First-principles data

1. CuCNSe [#160]: MACE-MPA-0 (machine-learned potential) c44 4.30 GPa, Poisson's ratio (Voigt–Reuss–Hill average) 0.402, vL (polycrystal) 4.080 km s⁻¹, aggregate shear-wave velocity VS 1.654 km s⁻¹, Debye characteristic temperature from elastic data 206.0 K
2. TiHfCs4Cl12 [#166]: PET-OMat-S (machine-learned potential) c44 3.48 GPa
3. MoWS2Se2 [#187]: PET-OMat-S+D3(BJ) (machine-learned potential) c44 17.00 GPa
4. LaNaPI [#123]: PET-OMat-S (machine-learned potential) c44 13.26 GPa, Poisson's ratio (Voigt–Reuss–Hill average) 0.251, vL (polycrystal) 4.024 km s⁻¹, aggregate shear-wave velocity VS 2.320 km s⁻¹, Debye characteristic temperature from elastic data 245.6 K
5. ordered SnS0.5Te0.5 [#166], cell parameters taken from Pb2STe: LDA c44 43.65 GPa, Poisson's ratio (Voigt–Reuss–Hill average) 0.220, vL (polycrystal) 3.805 km s⁻¹, aggregate shear-wave velocity VS 2.281 km s⁻¹, Debye characteristic temperature from elastic data 247.2 K
6. Mg3SSe2 [#156]: PET-MAD-S 1.6+D3(BJ) (machine-learned potential) c44 15.28 GPa, Poisson's ratio (Voigt–Reuss–Hill average) 0.343, vL (polycrystal) 5.067 km s⁻¹, aggregate shear-wave velocity VS 2.480 km s⁻¹, Debye characteristic temperature from elastic data 284.8 K
7. ordered Ta0.5Nb0.5S4 [#89]: PET-OMat-S (machine-learned potential) c44 41.70 GPa
8. AlGaCoPd [#99]: SevenNet-l3i5 (machine-learned potential) c44 38.65 GPa, Poisson's ratio (Voigt–Reuss–Hill average) 0.406, vL (polycrystal) 5.320 km s⁻¹, aggregate shear-wave velocity VS 2.120 km s⁻¹, Debye characteristic temperature from elastic data 301.1 K
9. ordered Ga0.5Al0.5Sb [#115]: MACE-MPA-0+D3(BJ) (machine-learned potential) c44 36.42 GPa, Poisson's ratio (Voigt–Reuss–Hill average) 0.304, hardness (Vickers, empirical estimate) 3.946 GPa, vL (polycrystal) 4.354 km s⁻¹, aggregate shear-wave velocity VS 2.308 km s⁻¹, Debye characteristic temperature from elastic data 250.6 K; vs experimental value: Ga0.5Al0.5Sb (alloy, F-43m): Knoop hardness = 335 kgf/mm², or 3.29 GPa (polycrystal)
10. Cd3ZnS3Se [R3m]: Stillinger-Weber (force field) c44 36.62 GPa
11. ScSi2TaO8 [#82]: MACE-MPA-0 (machine-learned potential) c44 65.94 GPa, Poisson's ratio (Voigt–Reuss–Hill average) 0.308, vL (polycrystal) 7.607 km s⁻¹, aggregate shear-wave velocity VS 4.005 km s⁻¹, Debye characteristic temperature from elastic data 624.4 K
12. Ga3In4As7 [#160]: PBEsol (remark: doubtful) c44 27.26 GPa, Poisson's ratio (Voigt–Reuss–Hill average) 0.303, hardness (Vickers, empirical estimate) 4.091 GPa, vL (polycrystal) 4.184 km s⁻¹, aggregate shear-wave velocity VS 2.224 km s⁻¹, Debye characteristic temperature from elastic data 250.3 K